* MoSSe [P$\bar{3}$m1, no. 164], 2D sheet, thickness of 4 layers: DFT (LDA) IP 4.71 eV
* chalcopyrite copper gallium diselenide [I$\bar{4}$2d, no. 122], (110) face, t$_{film}$ = 7.9 Å: PBE+D3(BJ) IP 5.11 eV
* CdHgSTe [P3m1], (11-20) surface, 6.6 Å film: DFT-PBE IP 5.54 eV
* cubic boron phosphide, (110) face, t$_{film}$ = 16.0 Å: DFT-PBEsol IP 5.48 eV
* Ga$_{2}$In$_{2}$As$_{3}$Sb [Cm, no. 8], (010) face, t$_{film}$ = 10.6 Å: DFT-PBEsol IP 4.79 eV
* ordered Ba$_{1.5}$Sr$_{0.5}$Bi [Immm, no. 71], (100) face, t$_{film}$ = 10.6 Å: DFT-PBEsol IP 1.47 eV
* PaYO$_{4}$ [I4$_{1}$/amd, no. 141], (110) face, t$_{film}$ = 7.5 Å: DFT-PBEsol IP 4.97 eV
* CaMgO4 [P21/c], (001) surface, 10.3 Å film: DFT (LDA) IP 4.89 eV
* silicon [C2/m, no. 12], (001) face, H-terminated 20.4 Å slab: revPBE IP 4.61 eV
* InSc$_{2}$YN$_{4}$ [I$\bar{4}$m2, no. 119], (100) face, t$_{film}$ = 4.6 Å: DFT-PBEsol IP 3.61 eV
* low quartz (silica), (10$\bar{1}$0) face, t$_{film}$ = 11.6 Å: DFT-r2SCAN IP 7.63 eV; vs experimental value: SiO2 (amorphous): ionisation energy 9.4 eV
* ordered Si$_{0.5}$Ge$_{0.5}$ [Pmma, no. 51], (001) face, H-terminated 11.0 Å slab: DFT (LDA) IP 4.84 eV
* potassium fluorosilicate, (110) thin film, around 12 angstroms thick, outermost fluorine swapped out for bromine: DFT (LDA) IP 4.30 eV
* H$_{2}$Al$_{2}$SO$_{3}$, 2D sheet: HSE06@PBE (remark: doubtful) IP 3.54 eV
* Cs2TeCl6 [Fm-3m], (111) surface, 5.8 Å film: DFT-PBE IP 5.91 eV
* monoclinic zirconium dioxide, (001) face, t$_{film}$ = 7.8 Å: DFT-PBEsol IP 7.17 eV